DFT results

compound  space group  case  theory  remark  result
AlC4SiTa6  P-6m2, hexagonal  N-on-C substitution (site 1 of 2), substituted fraction x = 1/16  SevenNet-0 (machine-learned potential)  -  ΔE_sub -0.99 eV
InN2Sc  P3m1, trigonal  O-on-N substitution (site 4 of 6), substituted fraction x = 1/18  r²SCAN  -  theoretical widest gap in the density of states around E_F 1.560 eV; theoretical ε(lowest unoccupied) − ε(highest occupied) 0.000 eV
RuAl2  I4/mmm  Fe substituting for Ru, under -0.5% of biaxial strain in the (001) plane, 1 in 9  TPSS  doubtful  total spin moment m_s of the cell 0.296 μB; maximum spin magnetic moment on a single atom 0.405 μB
ScTaPd2Sn2  R3m  -  GGA-PBE  -  effective mass of electrons 0.77 m_0
PPd3(010)  Pnma, orthorhombic  3.7 Å thick film  PET-MAD-S 1.6 (machine-learned potential)  -  γ_surf 1.51 J m-2
PtSe2  -  Sb substituting for Pt in a sheet, 1 in 12  GGA-PBEsol  doubtful: a missing or small moment may come from starting with too little spin, or none  workfunction 4.56 eV
magnesium aluminum hydride  -  Pb-on-Al substitution in a sheet, substituted fraction x = 1/8  GGA-PBEsol  -  theoretical widest gap in the density of states around E_F 2.954 eV; theoretical ε(lowest unoccupied) − ε(highest occupied) 0.000 eV
In2Al3As5  Imm2  (100) surface, 8.3 Å film  LDA  -  electron affinity χ 4.16 eV
orthorhombic molybdenum monoboride(001)  -  9.2 Å thick film  GGA-PBE  doubtful: it includes the strain energy of another functional's geometry  γ_surf 3.46 J m-2
GeMg2N4Si  Pc, monoclinic  Bi-on-Ge substitution, substituted fraction x = 1/4  GGA-PBEsol  -  unit cell dimension a 5.156 Å; b 5.497 Å; unit cell dimension c 8.366 Å; average distance from the impurity site to the 4 nearest atoms 2.197 Å; volume change per atom 4.013 %
zirconium disilicide  -  (001)-oriented slab, thickness ≈ 9 Å, Hf substituted for the outermost Zr  GGA-PBEsol  -  workfunction 4.43 eV
Cs2CuNbSe4(100)  Fddd, orthorhombic  5.7 Å thick film  HSE  -  theoretical E_gap 1.23 eV